Calculated properties

| Compound | Space group | System | Functional | Remark | Result |
|---|---|---|---|---|---|
| AlInP2 | P-4m2 | magnesium in an interstitial position | r2SCAN with HSE06 band edges | a further charge may be stable; a lower state may be missing; the guest may have taken a host atom's site | q_min (lowest stable charge state) 0.00 e |
| LaF3(0001) | - | reaction La(OiPr)3* → La vacancy + La(OiPr)3(g) at a top La atom (originally bonded to 9 F), 1.33 nm² cell | HSE06-D3(BJ)//r2SCAN+rVV10 | not checked against measurements | desorption energy of the volatile etch product 6.75 eV |
| α-cristobalite SiO2(101) with 4.9 single silanols per nm² | - | etch step (*CH2)2(*O)SiF + HF(g) + NH3(g) → (*CH2)2SiF2 + *OH + NH3(g) (HF breaking the Si-O back bond, with NH3 as the proton's relay; CH2 in place of two of the site's O neighbours), 1.63 nm² cell | RPBE//r2SCAN+rVV10 | r2SCAN+rVV10 missed its lab check on barriers | energy barrier from the adsorbed reactants to the transition state 2.06 eV; ΔETS vs. isolated reactants 1.05 eV; activation energy of the reverse reaction starting from the adsorbed products 0.66 eV |
| monoclinic (P21/c) ZrO2 with Sr on 6.25% of the cation sites and compensating vacancies on 3.12% of the O sites | - | clamped to the polar phase's (001) plane at 0% biaxial strain, in its own lowest orientation, one quasi-random Zr30Sr2O62 cell | r2SCAN | not checked against measurements | energy difference from the polar Pca2_1 film, E − E_film(Pca2_1) -3.9 meV per formula unit |
| bare Cu(111) | - | surface Cu atom (bonded to 9 Cu, and to O of the adsorbate; 0.1 Å above the adsorbate-free surface's top heavy atom) beside intact adsorbed SiPh(OMe)3, coverage 0.67 per nm² | PBEsol ΔSCF on r2SCAN+rVV10 geometries | its lab check passed, but had no case like this | EB(Cu 2p3/2) (EF = 0, calibrated to one experimental line) 932.50 eV; Cu 2p3/2 BE shift from the substrate signal -0.31 eV |
| TiN | Fm-3m | ordered alloy with Sc on 1 of 8 Ti sites, neutral Ti7ScN8 cell of symmetry Fm-3m, in tension along [100], other stresses relaxed | r2SCAN | - | transverse strain perpendicular to the loading direction and to [010] at 15% tensile strain -2.1 %; transverse strain perpendicular to the loading direction and to [010] at 17.5% tensile strain -2.4 %; transverse strain perpendicular to the loading direction and to [010] at 20% tensile strain -2.7 % |
| bare wurtzite ZnO(10-10) | - | ordered monolayer of the thiol C6HF5S (R-SH → RS* + H*, R = pentafluorophenyl, H* on a surface anion), 3.98 molecules per nm², 2 per cell | optB88-vdW on rev-vdW-DF2 geometries | not checked against measurements | grafting energy per molecule from the vapour onto the ungrafted surface (favourable when negative) -2.40 eV |
| dissociation of adsorbed HI into adsorbed H and I on Ir(111) with 7.8 preadsorbed CO per nm² | - | 1.03 nm² cell | harmonic transition-state theory on RPBE//rev-vdW-DF2 | the layer rearranges into a higher form than its reference, and a lower one may exist; an adsorbed state may be short-lived; the saddle is mainly another motion than the bond's breaking; the reactant is unbound in this method, so this means little | log10 of the forward rate constant in s⁻¹ at 200 °C 11.2; log10 of the forward rate constant in s⁻¹ at 300 °C 11.4; log10 of the forward rate constant in s⁻¹ at 400 °C 11.6 |
| bixbyite In2O3 | Ia-3 | tellurium dopant on an oxygen site, net spin 1 μB at charge +5 and 0 μB at charge +4 | DD-r2SCAN | one charge is never the lowest (negative U); it has rearranged away from the named sites; an unsure charge correction; such values missed their lab check | photon energy of vertical emission on electron capture at charge +5, if radiative 1.53 eV; optical ionization energy (vertical) for electron detrapping from charge +4 3.44 eV |
| thermal ALD recipe for Ni on Ni(111) (Ni(acac)2 dose, purge, Al(CH3)3 dose, purge) | - | doses: 10 Pa for 2 s then 100 Pa for 10 s, with 5 s purges, acac: acetylacetonate | a mean-field microkinetic model on rev-vdW-DF2 (worse than guessing on published processes) | this model missed its lab check; may miss an oxide, with no Hubbard U; the model has no sink for the precursor's carbon, so any that stays limits growth; no growth of Ni, with solid C favoured; that may be false, as this functional puts deposition too far uphill | net Ni growth per cycle at 100 °C 0.00 atoms/nm² |
| gallium zinc oxide (amorphous, 1 Ga per 5 Zn) | - | Zn atom (bonded to 4 O; 3.85 Å from the defect) at an O vacancy (charge 0; the missing O was bonded to 1 Ga and 2 Zn; nearest metals Ga at 1.5 Å, Zn at 1.5 Å, Zn at 1.8 Å, Ga at 3.1 Å and Zn at 3.2 Å) | r2SCAN | such values missed their lab check; a learned potential made the glass | C_Q (e²qQ/h) of ⁶⁷Zn 23.9 MHz; quadrupole asymmetry parameter η 0.82 |
| cubic SrTiO3 (Pm-3m) with F on 2.08% of the O sites (1.0×10²¹ cm⁻³) | - | periodic array of neutral dopants, at the undoped r2SCAN lattice, no spin-orbit coupling | LAK on r2SCAN geometries | not checked against measurements; forms that distort the whole host were lower | Fermi energy referenced to the CBM (RBA, dopant-free host, same electron density) 0.147 eV; density of states at the Fermi energy for a rigid-band model of the pristine host with equal electron density 1.3e+22 per eV per cm³ |
| reaction 19 Mo2N(s) + MoH2Cp2(g) → 10 Mo2C(s) + 19 MoN(s) + 6 H2(g) | - | - | RPBE//rev-vdW-DF2 | this method missed its lab check, putting depositions too far uphill | electronic contribution to the reaction energy -4.32 eV; Gibbs free energy of reaction at 200 °C and 1 bar partial pressure of each gas -7.15 eV; Gibbs free energy of reaction at 300 °C and 1 bar partial pressure of each gas -7.49 eV; Gibbs free energy of reaction at 400 °C and 1 bar partial pressure of each gas -7.81 eV |
| interstitial La in amorphous La2Si2O7 | - | charge +3, mean over cells | r2SCAN | a learned potential made the glass | Bader charge of lanthanum (La) at the beginning of the diffusion hop 2.22 e; N↑ − N↓ in the initial state of migration 0.0 μB; nearest-neighbour distance of La in the initial state of migration 2.26 Å; distortion energy of the amorphous matrix in the initial state of migration 5.89 eV |
| a-InGaZnO4 at a low density of 4.75 g/cm³ | - | O atom (of a hydroxyl; neighbours Ga at 2.04 Å (which has 5 O), In at 2.26 Å (5 O), In at 2.42 Å (6 O); H at 0.976 Å; 0.98 Å from the defect) at interstitial H (charge +1; as a hydroxyl; nearest metals Ga at 2.5 Å, In at 2.8 Å, In at 2.9 Å, In at 3.0 Å and In at 3.0 Å) | r2SCAN with a full core hole | such values missed their lab check; a learned potential made the glass; includes a lasting rearrangement of the glass | O K-edge absorption onset shift relative to the same atom without the defect 1.83 eV; O K-edge NEXAFS centroid shift referenced to the same atom without the defect 0.92 eV |
| clean In0.5Ga0.5As(110) surface | - | O atom (bonded to C, and to Ga of the surface) of intact adsorbed acetic acid, coverage 0.69 per nm² | r2SCAN ΔSCF on r2SCAN+rVV10 geometries | not checked against measurements; the alloy is an ordered stand-in | O 1s CLS in the initial-state approximation, relative to O bonded to C in isolated AcOH molecules 1.89 eV |
| interstitial H in amorphous Ga2O3 | - | 180-atom sample no. 4 | r2SCAN + transition-state theory | a learned potential made the glass; the activation energy is too high, to judge by measurements | lg(D / cm² s⁻¹) at 100 °C, Fermi level at EC, with trapping at charge -1 -16.1; lg(D / cm² s⁻¹) at 200 °C, Fermi level at EC, with trapping at charge -1 -13.1; lg(D / cm² s⁻¹) at 300 °C, Fermi level at EC, with trapping at charge -1 -11.2 |
| indium gallium oxide (amorphous, 1 In per 2 Ga) | - | O atom (bonded to 3 Ga; 3.86 Å from the defect) at an O vacancy (charge +2; the missing O was bonded to 1 In and 2 Ga; nearest metals Ga at 2.4 Å, In at 2.5 Å, Ga at 2.5 Å, In at 3.1 Å and Ga at 3.6 Å) | r2SCAN | not checked against measurements; a learned potential made the glass; includes a lasting rearrangement of the glass; without the cell's charged background, about 0.2 eV higher per unit of positive charge; with the core hole its sign may differ | initial-state O 1s core-level shift (CLS) from the mean O binding energy in the defect-free film 0.29 eV; initial-state contribution to the O 1s binding energy shift, referenced to the same atom with no defect present 0.09 eV |
| Al3O3N in non-crystalline form | - | reaction Al-N + H2 → Al-H + H-N of one molecule with one Al-N bond, mean over 3 typical bonds | rev-vdW-DF2 on r2SCAN+rVV10 geometries | the same calculation in r2SCAN+rVV10 missed its lab check on reaction energies; a learned potential made the glass; the search is unsure in glasses with a metal; at some sites the attacked bond doesn't fully break | reaction energy ΔE referenced to the isolated molecule and the bare glass, negative if favorable 1.91 eV |
| reaction Al(CH3)(Cp)* → Al(Cp)* + CH3* on Al/Cu-terminated η2-CuAl(001) (axes b < c < a) | - | - | harmonic transition-state theory on optB88-vdW//rev-vdW-DF2 | the same calculation in rev-vdW-DF2 missed its lab check on barriers | log10 of the forward rate constant in s⁻¹ at 200 °C 8.5; log10 of the forward rate constant in s⁻¹ at 300 °C 9.5; log10 of the forward rate constant in s⁻¹ at 400 °C 10.2; log₁₀(k_−1/s⁻¹), reverse step, per site with θ = 1 for each reacting adsorbate, T = 300 °C 8.3 |
| OCCHCO* → CHCO* + CO* on Rh(100) | - | - | RPBE//rev-vdW-DF2 | - | ETS − EIS, with the adsorbed reactant as initial state 0.07 eV |
| Si3H8(ads) → SiH3SiHSiH3(ads) + H(ads) on Mo3Si(110) (Si termination, F precoverage 14.8 nm⁻²) | - | 1.35 nm² cell | optB88-vdW//rev-vdW-DF2 | the same calculation in rev-vdW-DF2 missed its lab check on clean surfaces' barriers; the surface itself rearranges; counts from the reactant's rearranged layer; may include a further rebuilding of the surface | apparent activation barrier, referenced to the gas-phase reactant 0.75 eV |
| GaN(10-10) terminated by one F per top Ga and one H per top N, with 3.0 N/nm² substituted by 3 F apiece | - | 0.99 nm² cell | r2SCAN+rVV10 | a rebuilt layer, which a real surface needn't reach | number of cleaved back bonds in the supercell 1 |
| zinc-blende GaP | F-43m | tungsten dopant on a gallium site, charge -1, atom: Ga with 4 P at 2.36 to 2.37 Å, 3.9 Å from the defect | PBEsol ΔSCF on r2SCAN geometries | such values missed their lab check, which had only other elements; one k-point can split like atoms by about 0.3 eV | EB(Ga 2p) − EB(Ga 2p, perfect crystal) -0.47 eV |